Calculated properties

reaction HfBr* → Hf* + Br* on Si-terminated HfSi(210) (axes b < c < a); rev-vdW-DF2; Hf-Br bond length in the transition state (breaking bond) 4.04 Å; abs(ν_imag) at the TS, rigid slab 23 cm⁻¹; net adsorbate charge at the transition state from Bader analysis -0.11 e; ΔZPE‡ (forward) -0.01 eV